With a collision-limit estimate on r²SCAN-D4//PBE0-D3(BJ), we obtain for the gas-phase reaction LaCp3(thf) → LaCp3 + THF (thf: tetrahydrofuran) (remark: not checked against measurements) a log₁₀ of the upper-bound high-pressure-limit rate coefficient in s⁻¹ at 200 °C of 10.6, a log₁₀ of the upper-bound high-pressure-limit rate coefficient in s⁻¹ at 300 °C of 12.0 and a log₁₀ of the upper-bound high-pressure-limit rate coefficient in s⁻¹ at 400 °C of 12.9.
Calculations on the gas-phase reaction [InFCl2]2 → 2 InFCl2 with a collision-limit estimate on CCSD(T)//PBE0-D3(BJ) (remark: not checked against measurements) yield a log₁₀ of the upper-bound high-pressure-limit rate coefficient in s⁻¹ at 200 °C of -2.4, a log₁₀ of the upper-bound high-pressure-limit rate coefficient in s⁻¹ at 300 °C of 1.4 and a log₁₀ of the upper-bound high-pressure-limit rate coefficient in s⁻¹ at 400 °C of 4.1.
Calculations on the gas-phase reaction Ge(tBu)4 → Ge(tBu)3 + tBu with a collision-limit estimate on ωB97M-V//PBE0-D3(BJ) (remark: not checked against measurements) yield a log₁₀ of the upper-bound high-pressure-limit rate coefficient in s⁻¹ at 200 °C of -6.4, a log₁₀ of the upper-bound high-pressure-limit rate coefficient in s⁻¹ at 300 °C of -1.5 and a log₁₀ of the upper-bound high-pressure-limit rate coefficient in s⁻¹ at 400 °C of 2.0.
With a collision-limit estimate on PBE0-D3(BJ), we obtain for the gas-phase reaction AlH3(NCMe) → AlH3 + MeCN (NCMe: acetonitrile) (remark: not checked against measurements) a log₁₀ of the upper-bound high-pressure-limit rate coefficient in s⁻¹ at 200 °C of 6.5, a log₁₀ of the upper-bound high-pressure-limit rate coefficient in s⁻¹ at 300 °C of 8.3 and a log₁₀ of the upper-bound high-pressure-limit rate coefficient in s⁻¹ at 400 °C of 9.5.
With a collision-limit estimate on r²SCAN-D4//PBE0-D3(BJ), we obtain for the gas-phase reaction Ca(triaz)2 → Ca(triaz) + triaz (triaz: 1,3-diisopropyltriazenido) (remark: not checked against measurements) a log₁₀ of the upper-bound high-pressure-limit rate coefficient in s⁻¹ at 200 °C of -23.1, a log₁₀ of the upper-bound high-pressure-limit rate coefficient in s⁻¹ at 300 °C of -15.5 and a log₁₀ of the upper-bound high-pressure-limit rate coefficient in s⁻¹ at 400 °C of -10.1.
With a collision-limit estimate on ωB97M(2)//PBE0-D3(BJ), we obtain for the gas-phase reaction CuI2 → CuI + I (remark: not checked against measurements; spin-orbit coupling is treated only roughly) a log₁₀ of the upper-bound high-pressure-limit rate coefficient in s⁻¹ at 200 °C of -1.9, a log₁₀ of the upper-bound high-pressure-limit rate coefficient in s⁻¹ at 300 °C of 1.2 and a log₁₀ of the upper-bound high-pressure-limit rate coefficient in s⁻¹ at 400 °C of 3.5.
Calculations on the gas-phase reaction MoO2Cl2(NMe3) → MoO2Cl2 + NMe3 with a collision-limit estimate on ωB97M-V//PBE0-D3(BJ) (remark: not checked against measurements) yield a log₁₀ of the upper-bound high-pressure-limit rate coefficient in s⁻¹ at 200 °C of 9.7, a log₁₀ of the upper-bound high-pressure-limit rate coefficient in s⁻¹ at 300 °C of 11.3 and a log₁₀ of the upper-bound high-pressure-limit rate coefficient in s⁻¹ at 400 °C of 12.4.
With a collision-limit estimate on ωB97M(2)//PBE0-D3(BJ), we obtain for the gas-phase reaction GeH3Cl → GeH3 + Cl (remark: not checked against measurements) a log₁₀ of the upper-bound high-pressure-limit rate coefficient in s⁻¹ at 200 °C of -27.7, a log₁₀ of the upper-bound high-pressure-limit rate coefficient in s⁻¹ at 300 °C of -19.9 and a log₁₀ of the upper-bound high-pressure-limit rate coefficient in s⁻¹ at 400 °C of -14.5.
With a collision-limit estimate on ωB97M-V//PBE0-D3(BJ), we obtain for the gas-phase reaction W(OiPr)5 → W(OiPr)4 + OiPr (remark: not checked against measurements) a log₁₀ of the upper-bound high-pressure-limit rate coefficient in s⁻¹ at 200 °C of -16.1, a log₁₀ of the upper-bound high-pressure-limit rate coefficient in s⁻¹ at 300 °C of -9.8 and a log₁₀ of the upper-bound high-pressure-limit rate coefficient in s⁻¹ at 400 °C of -5.4.
Calculations on the gas-phase reaction [InH2(OMe)]2 → 2 InH2(OMe) with a collision-limit estimate on r²SCAN-D4//PBE0-D3(BJ) (remark: not checked against measurements) yield a log₁₀ of the upper-bound high-pressure-limit rate coefficient in s⁻¹ at 200 °C of -3.5, a log₁₀ of the upper-bound high-pressure-limit rate coefficient in s⁻¹ at 300 °C of 0.5 and a log₁₀ of the upper-bound high-pressure-limit rate coefficient in s⁻¹ at 400 °C of 3.2.
Calculations on the gas-phase reaction Ga(dmamp)3 → Ga(dmamp)2 + dmamp (dmamp: 1-dimethylamino-2-methyl-2-propoxo) with a collision-limit estimate on ωB97M-V//PBE0-D3(BJ) (remark: not checked against measurements) yield a log₁₀ of the upper-bound high-pressure-limit rate coefficient in s⁻¹ at 200 °C of -22.0, a log₁₀ of the upper-bound high-pressure-limit rate coefficient in s⁻¹ at 300 °C of -14.2 and a log₁₀ of the upper-bound high-pressure-limit rate coefficient in s⁻¹ at 400 °C of -8.8.
Calculations on the gas-phase reaction Ga(NH2)3 → Ga(NH2)2 + NH2 with a collision-limit estimate on CCSD(T)//PBE0-D3(BJ) (remark: not checked against measurements) yield a log₁₀ of the upper-bound high-pressure-limit rate coefficient in s⁻¹ at 200 °C of -23.0, a log₁₀ of the upper-bound high-pressure-limit rate coefficient in s⁻¹ at 300 °C of -15.7 and a log₁₀ of the upper-bound high-pressure-limit rate coefficient in s⁻¹ at 400 °C of -10.7.
Calculations on the gas-phase reaction CoCp(C2Me2)(CO) → CoCp(CO) + butyne (C2Me2: 2-butyne, butyne: 2-butyne) with a collision-limit estimate on PBE0-D3(BJ) (remark: not checked against measurements; at the collision or kT/h limit) yield a log₁₀ of the upper-bound high-pressure-limit rate coefficient in s⁻¹ at 400 °C of 13.1.
With a collision-limit estimate on r²SCAN-D4//PBE0-D3(BJ), we obtain for the gas-phase reaction BH2Ph → BH2 + Ph (remark: not checked against measurements) a log₁₀ of the upper-bound high-pressure-limit rate coefficient in s⁻¹ at 200 °C of -33.4, a log₁₀ of the upper-bound high-pressure-limit rate coefficient in s⁻¹ at 300 °C of -24.3 and a log₁₀ of the upper-bound high-pressure-limit rate coefficient in s⁻¹ at 400 °C of -17.9.
With a collision-limit estimate on CCSD(T)//PBE0-D3(BJ), we obtain for the gas-phase reaction YF3 → YF2 + F (remark: not checked against measurements) a log₁₀ of the upper-bound high-pressure-limit rate coefficient in s⁻¹ at 200 °C of -54.1, a log₁₀ of the upper-bound high-pressure-limit rate coefficient in s⁻¹ at 300 °C of -41.7 and a log₁₀ of the upper-bound high-pressure-limit rate coefficient in s⁻¹ at 400 °C of -32.9.
With a collision-limit estimate on PBE0-D3(BJ), we obtain for the gas-phase reaction [AgEt]2 → 2 AgEt (remark: not checked against measurements) a log₁₀ of the upper-bound high-pressure-limit rate coefficient in s⁻¹ at 200 °C of 9.5, a log₁₀ of the upper-bound high-pressure-limit rate coefficient in s⁻¹ at 300 °C of 10.9 and a log₁₀ of the upper-bound high-pressure-limit rate coefficient in s⁻¹ at 400 °C of 11.9.
With a collision-limit estimate on ωB97M(2)//PBE0-D3(BJ), we obtain for the gas-phase reaction Pb(OiPr)4 → Pb(OiPr)3 + OiPr (remark: not checked against measurements) a log₁₀ of the upper-bound high-pressure-limit rate coefficient in s⁻¹ at 200 °C of -3.0, a log₁₀ of the upper-bound high-pressure-limit rate coefficient in s⁻¹ at 300 °C of 1.2 and a log₁₀ of the upper-bound high-pressure-limit rate coefficient in s⁻¹ at 400 °C of 4.1.
With a collision-limit estimate on ωB97M(2)//PBE0-D3(BJ), we obtain for the gas-phase reaction ZnMe(Me-amd) → Zn(Me-amd) + Me (Me-amd: N,N'-dimethylacetamidinato) (remark: not checked against measurements) a log₁₀ of the upper-bound high-pressure-limit rate coefficient in s⁻¹ at 200 °C of -16.8, a log₁₀ of the upper-bound high-pressure-limit rate coefficient in s⁻¹ at 300 °C of -10.7 and a log₁₀ of the upper-bound high-pressure-limit rate coefficient in s⁻¹ at 400 °C of -6.5.
With a collision-limit estimate on r²SCAN-D4//PBE0-D3(BJ), we obtain for the gas-phase reaction PtCl2(cod) → PtCl(cod) + Cl (cod: 1,5-cyclooctadiene) (remark: not checked against measurements) a log₁₀ of the upper-bound high-pressure-limit rate coefficient in s⁻¹ at 200 °C of -22.0, a log₁₀ of the upper-bound high-pressure-limit rate coefficient in s⁻¹ at 300 °C of -15.0 and a log₁₀ of the upper-bound high-pressure-limit rate coefficient in s⁻¹ at 400 °C of -10.2.
With a collision-limit estimate on ωB97M(2)//PBE0-D3(BJ), we obtain for the gas-phase reaction TaEt → Ta + Et (remark: not checked against measurements; spin-orbit coupling is treated only roughly) a log₁₀ of the upper-bound high-pressure-limit rate coefficient in s⁻¹ at 200 °C of -6.2, a log₁₀ of the upper-bound high-pressure-limit rate coefficient in s⁻¹ at 300 °C of -2.4 and a log₁₀ of the upper-bound high-pressure-limit rate coefficient in s⁻¹ at 400 °C of 0.3.
With a collision-limit estimate on PBE0-D3(BJ), we obtain for the gas-phase reaction Sb(OH) → Sb + OH (remark: not checked against measurements) a log₁₀ of the upper-bound high-pressure-limit rate coefficient in s⁻¹ at 200 °C of -17.3, a log₁₀ of the upper-bound high-pressure-limit rate coefficient in s⁻¹ at 300 °C of -11.6 and a log₁₀ of the upper-bound high-pressure-limit rate coefficient in s⁻¹ at 400 °C of -7.6.
Calculations on the gas-phase reaction Ge(NMe2)(OiPr)3 → Ge(NMe2)(OiPr)2 + OiPr with a collision-limit estimate on ωB97M-V//PBE0-D3(BJ) (remark: not checked against measurements) yield a log₁₀ of the upper-bound high-pressure-limit rate coefficient in s⁻¹ at 200 °C of -21.5, a log₁₀ of the upper-bound high-pressure-limit rate coefficient in s⁻¹ at 300 °C of -14.1 and a log₁₀ of the upper-bound high-pressure-limit rate coefficient in s⁻¹ at 400 °C of -8.9.
With a collision-limit estimate on PBE0-D3(BJ), we obtain for the gas-phase reaction NbF5(OMe2) → NbF5 + Me2O (remark: not checked against measurements) a log₁₀ of the upper-bound high-pressure-limit rate coefficient in s⁻¹ at 200 °C of 8.4, a log₁₀ of the upper-bound high-pressure-limit rate coefficient in s⁻¹ at 300 °C of 10.0 and a log₁₀ of the upper-bound high-pressure-limit rate coefficient in s⁻¹ at 400 °C of 11.1.
Calculations on the gas-phase reaction BH2(vinyl) → BH2 + vinyl with a collision-limit estimate on r²SCAN-D4//PBE0-D3(BJ) (remark: not checked against measurements) yield a log₁₀ of the upper-bound high-pressure-limit rate coefficient in s⁻¹ at 200 °C of -32.3, a log₁₀ of the upper-bound high-pressure-limit rate coefficient in s⁻¹ at 300 °C of -23.4 and a log₁₀ of the upper-bound high-pressure-limit rate coefficient in s⁻¹ at 400 °C of -17.1.
With a collision-limit estimate on PBE0-D3(BJ), we obtain for the gas-phase reaction PH2(OtBu) → PH2 + OtBu (remark: not checked against measurements) a log₁₀ of the upper-bound high-pressure-limit rate coefficient in s⁻¹ at 200 °C of -15.5, a log₁₀ of the upper-bound high-pressure-limit rate coefficient in s⁻¹ at 300 °C of -9.5 and a log₁₀ of the upper-bound high-pressure-limit rate coefficient in s⁻¹ at 400 °C of -5.3.
With a collision-limit estimate on CCSD(T)//PBE0-D3(BJ), we obtain for the gas-phase reaction TaF5(py) → TaF5 + pyridine (py: pyridine) (remark: not checked against measurements) a log₁₀ of the upper-bound high-pressure-limit rate coefficient in s⁻¹ at 200 °C of 2.5, a log₁₀ of the upper-bound high-pressure-limit rate coefficient in s⁻¹ at 300 °C of 5.2 and a log₁₀ of the upper-bound high-pressure-limit rate coefficient in s⁻¹ at 400 °C of 7.2.
Calculations on the gas-phase reaction [Ag(OH)]2 → 2 Ag(OH) with a collision-limit estimate on CCSD(T)//PBE0-D3(BJ) (remark: not checked against measurements) yield a log₁₀ of the upper-bound high-pressure-limit rate coefficient in s⁻¹ at 200 °C of -1.6, a log₁₀ of the upper-bound high-pressure-limit rate coefficient in s⁻¹ at 300 °C of 1.7 and a log₁₀ of the upper-bound high-pressure-limit rate coefficient in s⁻¹ at 400 °C of 4.0.
Calculations on the gas-phase reaction HfF4(thf) → HfF4 + THF (thf: tetrahydrofuran) with a collision-limit estimate on ωB97M(2)//PBE0-D3(BJ) (remark: not checked against measurements) yield a log₁₀ of the upper-bound high-pressure-limit rate coefficient in s⁻¹ at 200 °C of 6.1, a log₁₀ of the upper-bound high-pressure-limit rate coefficient in s⁻¹ at 300 °C of 8.0 and a log₁₀ of the upper-bound high-pressure-limit rate coefficient in s⁻¹ at 400 °C of 9.4.
With a collision-limit estimate on PBE0-D3(BJ), we obtain for the gas-phase reaction AlCl3(OH2) → AlCl3 + H2O (remark: not checked against measurements) a log₁₀ of the upper-bound high-pressure-limit rate coefficient in s⁻¹ at 200 °C of 4.5, a log₁₀ of the upper-bound high-pressure-limit rate coefficient in s⁻¹ at 300 °C of 6.6 and a log₁₀ of the upper-bound high-pressure-limit rate coefficient in s⁻¹ at 400 °C of 8.0.
Calculations on the gas-phase reaction MoF5(OtBu) → MoF5 + OtBu with a collision-limit estimate on ωB97M-V//PBE0-D3(BJ) (remark: not checked against measurements; unsure, as CCSD(T) disagrees) yield a log₁₀ of the upper-bound high-pressure-limit rate coefficient in s⁻¹ at 200 °C of -9.2, a log₁₀ of the upper-bound high-pressure-limit rate coefficient in s⁻¹ at 300 °C of -4.2 and a log₁₀ of the upper-bound high-pressure-limit rate coefficient in s⁻¹ at 400 °C of -0.7.
With a collision-limit estimate on CCSD(T)//PBE0-D3(BJ), we obtain for the gas-phase reaction BF2(OH) → BF(OH) + F (remark: not checked against measurements) a log₁₀ of the upper-bound high-pressure-limit rate coefficient in s⁻¹ at 200 °C of -60.3, a log₁₀ of the upper-bound high-pressure-limit rate coefficient in s⁻¹ at 300 °C of -46.8 and a log₁₀ of the upper-bound high-pressure-limit rate coefficient in s⁻¹ at 400 °C of -37.2.
With a collision-limit estimate on PBE0-D3(BJ), we obtain for the gas-phase reaction S(OtBu)2 → S(OtBu) + OtBu (remark: not checked against measurements) a log₁₀ of the upper-bound high-pressure-limit rate coefficient in s⁻¹ at 200 °C of -7.7, a log₁₀ of the upper-bound high-pressure-limit rate coefficient in s⁻¹ at 300 °C of -2.7 and a log₁₀ of the upper-bound high-pressure-limit rate coefficient in s⁻¹ at 400 °C of 0.7.